In₂BeS₄ (space group I4̄2m) | r²SCAN shifted to the HSE06 gap | direct optical absorption onset E_onset at 1 μm⁻¹ 2.80 eV | calculated absorption onset energy minus bandgap 0.05 eV | direct optical absorption onset E_onset at 10 μm⁻¹ 3.71 eV | direct contribution to the absorption coefficient at 589 nm 0.00 per μm | ideal solar conversion efficiency of a 0.5 micron thick PV cell without phonon-assisted absorption 6.9 %
BaOHBr (space group P6₃mc) | r²SCAN shifted to the HSE06 gap | direct optical absorption onset E_onset at 1 μm⁻¹ 5.86 eV | calculated absorption onset energy minus bandgap 0.02 eV | direct optical absorption onset E_onset at 10 μm⁻¹ 6.62 eV | direct contribution to the absorption coefficient at 589 nm 0.00 per μm | ideal solar conversion efficiency of a 0.5 micron thick PV cell without phonon-assisted absorption 0.0 %